Computed values

1. hexagonal elemental ruthenium (P63/mmc, no. 194), F interstitial (F_i), in equilibrium with HF and H2 at 1 bar each, compound phases excluded: r2SCAN meta-GGA (remark: not checked against measurements) base-10 logarithm of the solid solubility of fluorine at 100 °C in atoms per matrix atom -84.6, base-10 logarithm of the solid solubility of fluorine at 400 °C in atoms per matrix atom -49.1, base-10 logarithm of the solid solubility of fluorine at 800 °C in atoms per matrix atom -32.5
2. HfO2 (Pca21), interstitial N: HSE06 hybrid DFT (remark: a lower state may be missing; the host's gap may be too narrow; this method missed its lab check) ε(0/+) − Ev 2.22 eV, donor ionization energy (0/+) 3.85 eV, acceptor ionization energy (-/0) 2.69 eV, Ec − ε(-/0) 3.39 eV, ε(3-/-) − Ev 3.54 eV, Ec − ε(3-/-) 2.53 eV
3. gaseous Rh(CH2CHCHCH2)Cp, p = 10 Pa, p(N2) = 100 Pa: unimolecular rate theory on PBE0-D3(BJ) (remark: the same calculation in ωB97M-V missed its lab check on main-group rates; the fastest channel needs a change of spin, so may be far slower) log k upper limit (base 10, k in s⁻¹) for total one-step unimolecular decomposition at 100 °C -25.1, log k upper limit (base 10, k in s⁻¹) for total one-step unimolecular decomposition at 200 °C -15.5, log k upper limit (base 10, k in s⁻¹) for total one-step unimolecular decomposition at 300 °C -9.2, log k upper limit (base 10, k in s⁻¹) for total one-step unimolecular decomposition at 400 °C -4.9, temperature at which the upper bound on the total single-step unimolecular decomposition rate constant reaches 0.01 s⁻¹ 490 °C
4. dissociative electron capture by gaseous NF2Br to give NF2⁻ and atomic bromine: B2GP-PLYP-D3(BJ)//ωB97X-D3(BJ) (remark: not checked against measurements) thermochemical onset at 0 K -0.16 eV
5. reaction H2* → 2 H* on Si-terminated CoSi2(111) precovered with 16.1 Si per nm², 1.12 nm² of surface per periodic cell: harmonic transition-state theory on rev-vdW-DF2 (remark: this method missed its lab check on clean surfaces' barriers) log10(kf/s⁻¹) at 200 °C 2.2, log10(kf/s⁻¹) at 300 °C 3.4, log10(kf/s⁻¹) at 400 °C 4.2, log10 of the reverse rate constant in s⁻¹ at 300 °C, per site at unit coverages 0.9, log₁₀ of the surface reaction probability per collision from the gas phase at 300 °C -7.8
6. diamond cubic elemental silicon (Fd-3m, no. 227), substitutional C dopant next to a substitutional Zn dopant (C_Si–Zn_Si), charge -1, spin 1/2, about Cs symmetry, nucleus: C with 3 Si at 1.93 to 1.94 Å and 1 Zn at 2.12 Å, part of the defect, 3.99 Å from the atom with the most spin: r2SCAN on HSE06 geometries Voronoi spin population of the atom 0.008 electrons
7. monoclinic indium gallium zinc oxide (P2/m, no. 10), Mg incorporated on the Zn sublattice next to a H interstitial (Mg_Zn–H_i), Ga and Zn ordered in rows, charge +1, atom: O with 1 H at 0.97 Å, 1 Ga at 1.95 Å, 1 Mg at 2.02 Å and 1 Zn at 2.10 Å, 1.0 Å from the defect: HSE06 ΔSCF on r2SCAN geometries (remark: such values missed their lab check) O 1s binding energy shift with respect to the corresponding site in the pristine bulk 2.45 eV, O 1s core-level binding energy shift relative to the average over O sites in the perfect crystal 2.51 eV
8. an O vacancy with added H near the interface of amorphous HfO2 on amorphous InGaZn4O7, 0.2 Å into the amorphous HfO2 from interface 1: HSE06 hybrid DFT (remark: one site in one model; the defect moves or rebonds away from this site; a lower structure may be missing; the passivant doesn't stay bonded at the defect; includes a wider rearrangement of the stack; not checked against measurements) ΔE of the passivation reaction with H2 molecules as reference, EF = midgap of a-InGaZn4O7 (ΔE < 0 exothermic) -1.52 eV
9. interstitial hydrogen in amorphous indium gallium oxide (In:Ga = 1:2), site mean: HSE06 hybrid DFT (remark: a learned potential made the glass; not checked against measurements; some of its traps are shallow in r2SCAN, and may ionise in a larger cell) energy of a hydroxyl with two nearby trapped electrons relative to the hydride in charge state -1 -0.34 eV
10. the reaction MoOCl4* → MoOCl3* + Cl* on Si-terminated tetragonal MoSi2(112): optB88-vdW//rev-vdW-DF2 (remark: the same calculation in rev-vdW-DF2 missed its lab check; the surface itself rearranges; the barrier may be too low, as DFT didn't follow the whole path; it probably has a faster way to split) barrier height from the adsorbed reactant to the transition state 0.18 eV, TS energy vs. gas-phase reactant -2.79 eV
11. one H sitting in an O vacancy of amorphous Ga-Zn oxide having Ga:Zn = 1:1: HSE06 hybrid DFT (remark: a learned potential made the glass; not checked against measurements) standard deviation over sites of the reaction energy per H for filling the vacancy from H2 gas, charge state 0 empty and +1 filled, Fermi level at the CBM 0.28 eV, standard deviation over sites of the reaction energy per H for filling the vacancy from H2 gas, charge state +2 empty and +1 filled, Fermi level at the CBM 0.56 eV
12. cassiterite (tin(IV) oxide), O self-interstitial (O_i), charge +1, spin 1/2, about C1 symmetry, nucleus: Sn with 6 O at 1.96 to 2.10 Å, 2.09 Å from the atom with the most spin: PBEsol on HSE06 geometries Voronoi spin population of the atom 0.001 electrons